clean monoclinic HfO$_2$(001) substrate after HF adsorption, coverage 0.95 per nm², reacted: split into F (on Hf) and H (on O), 1 F-H bond opened; r2SCAN+rVV10 (remark: the surface is metastable, as it has a lower form); nonlocal vdW term of the adsorption energy -0.11 eV
F$_2$ on amorphous InGaZnO$_4$ with 6.9 OH/nm², coverage 0.86 per nm², reacted: split into F (on Ga and Zn) and F (on Ga), 1 F-F bond opened; r2SCAN+rVV10 (remark: one small patch, and a learned potential made the glass; the surface is metastable, as it has a lower form); nonlocal vdW term of the adsorption energy -0.19 eV
PH3 adsorbed on bare Ti(0001), coverage 0.84 per nm², reacted: split into P (on Ti) and 3 × H (on Ti), 3 P-H bonds opened; r2SCAN+rVV10 (remark: the slab's magnetism is unchecked; the slab's magnetism is probably much exaggerated); nonlocal vdW term of the adsorption energy -0.23 eV
H2O adsorbed on bare anatase TiO2(001), coverage 0.78 per nm², reacted: split into OH (on Ti) and H (on O), 1 O-H bond opened; r2SCAN+rVV10 (remark: the real surface's reconstruction is left out); nonlocal vdW term of the adsorption energy -0.07 eV
atomic H adsorbed on fluorinated β-Ga2O3(010), with 2.9 terminal F and 8.7 bridging F per nm², coverage 0.73 per nm²; r2SCAN+rVV10 (remark: a self-trapped state could be lower; the gap nearly closes, so it's sensitive to the cell and method; the surface is metastable, as it has a lower form); nonlocal vdW term of the adsorption energy -0.03 eV; change in vibrational zero-point energy (ZPE) due to adsorption 0.33 eV; highest-frequency harmonic mode of the adsorbate 3540 cm^-1
GeH4 adsorbed on bare Co(0001), coverage 1.19 per nm², reacted: split into GeH (on Co) and 3 × H (on Co), 3 Ge-H bonds opened; r2SCAN+rVV10; nonlocal vdW term of the adsorption energy -0.34 eV
diethylzinc on clean Rh(111), coverage 1.01 per nm², reacted: split into ZnC2H5 (on Rh) and C2H5 (on Rh), 1 Zn-C bond opened; r2SCAN+rVV10; nonlocal vdW term of the adsorption energy -0.62 eV
W(110) with adsorbed Cl$_2$ and no other surface species or termination layer, coverage 0.88 per nm², reacted: split into 2 × Cl (on W), 1 Cl-Cl bond opened; r2SCAN+rVV10; nonlocal vdW term of the adsorption energy -0.37 eV
atomic H adsorbed on hydroxylated MgO(111), with 13.1 bridging OH per nm², coverage 1.09 per nm²; r2SCAN+rVV10 (remark: the program warned about an electronic state; a self-trapped state could be lower; the gap nearly closes, so it's sensitive to the cell and method); nonlocal vdW term of the adsorption energy -0.12 eV; change in vibrational zero-point energy (ZPE) due to adsorption 0.31 eV; highest-frequency harmonic mode of the adsorbate 3213 cm^-1
Hf(MeCp)2Me(OMe) adsorbed on bare α-MoO3(010), coverage 0.77 per nm², intact; r2SCAN+rVV10 (remark: electrons probably enter the slab's conduction band, so it's sensitive to the cell and method; at best metastable, as a reacted form is lower in r2SCAN+rVV10); nonlocal vdW term of the adsorption energy -0.65 eV
atomic fluorine adsorbed on the GaAs(110) surface with one OH on each topmost Ga atom and one H on each topmost As atom, coverage 0.74 per nm²; r2SCAN+rVV10 (remark: a self-trapped state could be lower; the gap nearly closes, so it's sensitive to the cell and method; the surface is metastable, as it has a lower form; at best metastable, as a reacted form is lower in r2SCAN+rVV10; a bond of the surface opens); nonlocal vdW term of the adsorption energy -0.04 eV; change in vibrational zero-point energy (ZPE) due to adsorption 0.05 eV; highest-frequency harmonic mode of the adsorbate 572 cm^-1
Ru(0001) with adsorbed ClF$_3$ and no other surface species or termination layer, coverage 0.99 per nm², reacted: split into Cl (on Ru) and 3 × F (on Ru), 3 Cl-F bonds opened; r2SCAN+rVV10; nonlocal vdW term of the adsorption energy -0.41 eV
SOCl$_2$ adsorbed on a bare TiSi$_2$ (C54) (001) slab, coverage 0.64 per nm², reacted: split into S (on Si and Ti), O (on Si and Ti) and 2 × Cl (on Ti), 1 S-O and 2 S-Cl bonds opened; r2SCAN+rVV10 (remark: the thin slab distorts; the surface is metastable, as it has a lower form); nonlocal vdW term of the adsorption energy -0.39 eV
RuO4 adsorbed on bare Si(100), with buckled dimers (p(2×2)), coverage 0.85 per nm², reacted: 4 of its O on 1 Si, inserted into a surface bond, and in the surface 1 Si-Si bond opened; r2SCAN+rVV10; nonlocal vdW term of the adsorption energy -0.31 eV
NH2 adsorbed on bare bixbyite In2O3(111), coverage 0.56 per nm², intact; r2SCAN+rVV10 (remark: a self-trapped state could be lower; the gap nearly closes, so it's sensitive to the cell and method; a bond of the surface opens); nonlocal vdW term of the adsorption energy -0.17 eV; change in vibrational zero-point energy (ZPE) due to adsorption 0.27 eV; highest-frequency harmonic mode of the adsorbate 3471 cm^-1
SF$_4$ adsorbed on the clean TiN(100) surface, coverage 0.86 per nm², reacted: split into SF (on Ti) and 3 × F (on Ti), 3 S-F bonds opened; r2SCAN+rVV10; nonlocal vdW term of the adsorption energy -0.30 eV
Me3In on the clean (110) face of NiAl, coverage 1.08 per nm², reacted: split into InC2H6 (on Al and Ni) and CH3 (on Al and Ni), 1 In-C bond opened; r2SCAN+rVV10; nonlocal vdW term of the adsorption energy -0.50 eV
HF adsorbed on bare IrO2(110), coverage 0.83 per nm², reacted: split into F (on Ir) and H (on O), 1 F-H bond opened; r2SCAN+rVV10 (remark: the thin slab distorts); nonlocal vdW term of the adsorption energy -0.12 eV
Ta(NMe2)5 adsorbed on bare rutile SnO2(110), coverage 0.78 per nm², intact; r2SCAN+rVV10 (remark: partly dissociated, with a bond stretched by over 18%; the gap nearly closes, so it's sensitive to the cell and method); nonlocal vdW term of the adsorption energy -1.20 eV
O$_2$ adsorbed on Si$_{0.5}$Ge$_{0.5}$(100) terminated by OH at every dimer Si and H at every dimer Ge, on alternating sides of the row, coverage 0.82 per nm², intact; r2SCAN+rVV10 (remark: the gap nearly closes, so it's sensitive to the cell and method; one random arrangement of the alloy; at best metastable, as a reacted form is lower in r2SCAN+rVV10; a bond of the surface opens); nonlocal vdW term of the adsorption energy -0.17 eV; change in vibrational zero-point energy (ZPE) due to adsorption 0.06 eV; highest-frequency harmonic mode of the adsorbate 792 cm^-1
atomic F adsorbed on bare NiO(100), coverage 0.73 per nm²; r2SCAN+rVV10 (remark: the gap nearly closes, so it's sensitive to the cell and method; no Hubbard U); nonlocal vdW term of the adsorption energy -0.06 eV; change in vibrational zero-point energy (ZPE) due to adsorption 0.04 eV; highest-frequency harmonic mode of the adsorbate 560 cm^-1
Cl2 adsorbed on bare Ta(110), coverage 0.81 per nm², reacted: split into 2 × Cl (on Ta), 1 Cl-Cl bond opened; r2SCAN+rVV10; nonlocal vdW term of the adsorption energy -0.33 eV
Cl$_2$ on a distorted clean cubic TaN(100) surface, coverage 0.65 per nm², reacted: split into 2 × Cl (on Ta), 1 Cl-Cl bond opened; r2SCAN+rVV10 (remark: the thin slab distorts; the surface is metastable, as it has a lower form); nonlocal vdW term of the adsorption energy -0.17 eV
F$_2$ adsorbed on monolayer WSe$_2$ (freestanding), coverage 0.66 per nm², reacted: split into 2 × F (on Se), 1 F-F bond opened; r2SCAN+rVV10; nonlocal vdW term of the adsorption energy -0.16 eV